First-principles data

At the PET-MAD, harmonic, on a structure that the potential relaxed and DFT didn't level, Ag₃AsS₄ [I4̄2m] (element: Ag) shows an rms displacement of Ag along one axis at 298 K from a machine-learned potential of 0.221 Å.